DFT results

## cadmium telluride (CdTe) (No. 216), in tension along [210], other stresses relaxed
r²SCAN results
remark: on a k-mesh that may miss the band edges
calculated band-gap energy at 0% tensile elongation: 1.16 eV
calculated band-gap energy at 1% tensile elongation: 1.13 eV
calculated band-gap energy at 2.5% tensile elongation: 1.08 eV
calculated band-gap energy at 5% tensile elongation: 1.01 eV
calculated band-gap energy at 7.5% tensile elongation: 0.94 eV
calculated band-gap energy at 10% tensile elongation: 0.89 eV

## indium nitride (InN) (No. 186), wurtzite structure, in shear on (10-10) along [-12-10], other stresses relaxed
HSE06 on r2SCAN geometries results
remark: on a coarse k-mesh that may miss the band edges
energy gap E_g at the strain of maximum r2SCAN stress: 0.29 eV